DFT results

1. Mo2C [P-31m], N substituting for C (site 1 of 2), 1 in 9: HISS electronic density of states near the Fermi level (within about 0.4 eV) 0.485 states/eV per atom
2. In3Te [P4/mmm, #123], (110)-oriented surface, 8.3 Å thick film: r2SCAN+SOC (remark: doubtful) electronic density of states near the Fermi level (within about 0.2 eV) 0.274 states/eV per atom
3. NiSe, (0001) thin film, ~8 Å thick, outermost Se replaced by Te: r2SCAN electronic density of states near the Fermi level (within about 0.2 eV) 0.771 states/eV per atom
4. CaPt4Ge2 [P42/mnm, #136], (001)-oriented surface, 3.9 Å thick film: PBEsol electronic density of states near the Fermi level (within about 0.2 eV) 0.581 states/eV per atom
5. LuBiO4 [C2/c, #15], neutral He interstitial defect, 24-site supercell: HSE06 maximum host-atom displacement 0.146 Å
6. Pd4AuIn [C2/m, #12], (010)-oriented surface, 5.9 Å thick film: PBEsol electronic density of states near the Fermi level (within about 0.2 eV) 0.849 states/eV per atom
7. ScV2Ga4 [I4/mmm, #139], (101)-oriented surface, 4.0 Å thick film: r2SCAN+D3(BJ)-ATM electronic density of states near the Fermi level (within about 0.2 eV) 0.864 states/eV per atom
8. LiBa4Sb3O12 [Im-3m, #229], Sr dopant on a Ba site, 1/8 substitution: HSE06 (remark: doubtful: it includes the strain energy of another functional's geometry) ΔE_sub 0.10 eV